First-principles data

With r2SCAN+U, we obtain for orthorhombic Na4LiFeF8 (Cmmm, orthorhombic) a magnetization of 0.31 T.